DFT results

According to r²SCAN+U, the scandium titanium oxide ScTiO3 (R-3, #148) has a net magnetic moment of 0.00 μB per atom.
At the r²SCAN+rVV10 level, the lanthanum chromium arsenide LaCr2As2 (I4/mmm, #139) shows a net magnetic moment of 0.00 μB per atom.